When Ba3Ag2In4 (C2/m) is calculated with DFT (r2SCAN), the interband ε2 (3 eV) is 11 and the interband ε2 (5 eV) is 3.8.
When Bi3In5 (I4/mcm) is calculated with r²SCAN+rVV10, the interband ε2 (3 eV) is 9.3 and the interband ε2 (5 eV) is 2.8.